Computed values

We ran r2SCAN on HSE06 geometries on Ag on Si's site in 3C-SiC in F-43m (3C polytype, charge +1, spin 1, about C3v symmetry, nucleus: C with 3 Si at 1.85 to 1.88 Å and 1 Ag at 2.13 Å, with the most spin, mean of 3 alike) and found that its net unpaired spin inside the atomic Voronoi polyhedron is 0.392 electrons.

When B on Be's site next to Li on Be's site in wurtzite BeO in P63mc (in its lowest form at each charge) is calculated with HSEsol (remark: not checked against measurements), the relaxation volume in charge state 0 is 1.6 Å^3, the formation energy sensitivity to equibiaxial tensile strain in the (001) plane for the defect with charge 0, ∂E_form/∂ε is -55 meV/%, the dE_f/dε for uniaxial stress ∥ [100] (ε > 0 in tension, q = 0, min. over orientations) is -34 meV/% and the maximum ∂E_form/∂ε over orientations, uniaxial tension along [100] with lateral relaxation, charge state 0 is -14 meV/%.

When the 11 O atoms (those within 4 Å of the defect) at interstitial H (charge -1; as H on metal; nearest metals Ga at 1.8 Å, In at 2.1 Å, Ga at 2.5 Å, Zn at 2.6 Å and Ga at 2.6 Å) in amorphous In-Ga-Zn oxide (In:Ga:Zn = 1:3:2) is calculated with r²SCAN (remark: not checked against measurements; a learned potential made the glass; usually not the lowest form at this charge; without the cell's charged background, about 0.2 eV higher per unit of positive charge), the average defect-induced change in the initial-state O 1s binding energy of the same atoms is -0.27 eV.

We ran r2SCAN with half a core hole on an O atom (of a hydroxyl; neighbours Zn at 1.94 Å (which has 4 O), Zn at 2.08 Å (4 O), Zn at 2.20 Å (4 O); H at 0.968 Å; 0.97 Å from the defect) at interstitial H (charge +1; as a hydroxyl; nearest metals Zn at 2.3 Å, Zn at 2.4 Å, Zn at 2.4 Å, Zn at 2.6 Å and Ga at 3.6 Å) in a-GaZnO (Ga:Zn = 1:1) (remark: such values missed their lab check; a learned potential made the glass) and found that its chemical shift of the O K absorption edge onset vs. the same atom with the defect absent is 2.31 eV and its O K-edge XANES centroid shift (same atom, with defect minus without) is 1.37 eV.